DFT (r2SCAN) predicts that orthorhombic Sc<sub>4</sub>NS<sub>3</sub> in Cmmm has a width of hyperbolic range of 0.00 eV and a mean interband ε2 from 800 to 2500 nm of 26.